{"compound": "a-InGaZnO4 model prepared by cooling at 270 K/ps", "system": "O atom (bonded to 2 Ga and 1 Zn; 3.99 Å from the defect) at interstitial H (charge +1; as a hydroxyl; nearest metals Zn at 2.4 Å, Zn at 2.5 Å, Ga at 2.6 Å, In at 2.8 Å and Zn at 2.8 Å)", "method": "LAK on r2SCAN geometries", "remark": "such values missed their lab check; a learned potential made the glass; includes a lasting rearrangement of the glass", "¹⁷O NMR quadrupolar coupling parameter C_Q [MHz]": 4.90}